DFT results

When silver substituting for titanium in tetragonal STO (I4/mcm) (spin-1 center in the -1 charge state, symmetry close to C1) is calculated with DD-PBE0 on HSE06 geometries (remark: some of the distortion may be the host's own), the net spin on all the Ag atoms is 0.85 electrons, the net spin on all the O atoms is 1.04 electrons, the net spin on all the Sr atoms is -0.02 electrons and the net spin on all the Ti atoms is 0.13 electrons.

When silver substituting for silicon in beta-silicon carbide (3C stacking, S = 1 center with charge -1, roughly C_3v-symmetric) is calculated with HSE06, the net spin on all the Ag atoms is 0.34 electrons, the net spin on all the C atoms is 1.53 electrons and the net spin on all the Si atoms is 0.13 electrons.

When Ag on Ga's site in beta-Ga2O3 (C2/m) (charge -1, spin 1/2, on the Ga site with 6 O at a mean 2.00 Å, about C1 symmetry) is calculated with DD-PBE0 on HSE06 geometries, the net spin on all the Ag atoms is 0.57 electrons, the net spin on all the Ga atoms is 0.00 electrons and the net spin on all the O atoms is 0.43 electrons.

We ran DD-PBE0 on HSE06 geometries on silver on a lattice site in cubic diamond (carbon) (charge state +2, total spin 1/2, approximate point group C3v) and found that its net spin on all the Ag atoms is 0.14 electrons and its net spin on all the C atoms is 0.86 electrons.

We ran HSE06 on silver substituting for zinc next to lithium substituting for zinc in ZnO (zinc oxide) (-1 charge state, S = 1/2, symmetry close to Cs) and found that its net spin on all the Ag atoms is 0.43 electrons, its net spin on all the Li atoms is 0.00 electrons, its net spin on all the O atoms is 0.55 electrons and its net spin on all the Zn atoms is 0.01 electrons.